monoclinic ZrSiGe2O8 [P2/m] by MACE-MPA-0 (machine-learned potential) → ΔH_mix relative to ZrGe3O8 (P2/m) and ZrSi3O8 (P2/m) 6.556 meV per atom